DFT results

CeP in Fm-3m / r2SCAN+rVV10 / N_5d(EF) of Ce in states/(eV·Ce atom): 0.16 / N_4f(EF) of Ce in states/(eV·Ce atom): 2.24 / N_3p(EF) of P in states/(eV·P atom): 0.036
Ba2PdAu6Si in No. 166 / DFT-r2SCAN / lightness (L*): 76 / color coordinate a*: 3 / CIELAB b*: 2 / C*: 4
Li2NbBr6 in No. 148 / r2SCAN+rVV10 / conduction-band effective mass parallel to the ab plane: 1.9 m_e / me* along c: 9.5 m_e
TlTaS4 in No. 15 / r2SCAN+rVV10 / mh at 3° to the (001) plane normal: 0.91 m_e / hole effective mass mh* at 3° from [100]: 1.1 m_e / hole mass along the b-axis: 1.8 m_e
Ba2Mo2F11 in No. 145 / DFT-HSE06 / maximum magnitude of the atomic-sphere moment μ(Mo): 1.63 Bohr magnetons
HfRhPdAl in No. 216 / DFT-r2SCAN / position of the reflectivity dip: 520 nm / dip reflectivity R_dip: 33 %
TiTaWIr in F-43m / DFT-r2SCAN / stiffness matrix element C11: 463 GPa / stiffness matrix element C12: 152 GPa / stiffness matrix element C44: 106 GPa
TlSmS2 in No. 166 / r2SCAN+rVV10 / stiffness matrix element C11: 92.7 GPa / stiffness matrix element C12: 27.1 GPa / stiffness matrix element C13: 33.3 GPa / stiffness matrix element C33: 82.9 GPa / stiffness matrix element C44: 29.8 GPa / stiffness matrix element C14: 11.6 GPa
Cs2CuNiCl6 in No. 139 / r2SCAN+U+rVV10 / volume per atom: 24.7 A^3/atom
La4Mg7Sn6 in No. 12 / DFT-r2SCAN / N(EF): 0.39 per eV per atom
BaMgCu in No. 139 / DFT-r2SCAN / N(EF): 0.81 per eV per atom
MgFeV(P2O7)2 in P1 / r2SCAN+U / volume per atom: 12.3 A^3/atom